Within r2SCAN+rVV10, a neutral N atom on Si's site in Cl-terminated Si(001)-(2×1) (2.36 nm² cell) (remark: this method missed its lab check) is found to have a segregation energy from the ninth atomic layer to the top atomic layer, with that site's Cl gone to the gas as ½ Cl2 (negative if favourable) of 0.24 eV.